We ran r²SCAN on palladium indium sulfide (Pd5InS) (space group P4/mmm) and found that its 300 K resistivity of 8-nm-wide square nanowires calculated with the r²SCAN functional is 50.3 uOhm cm.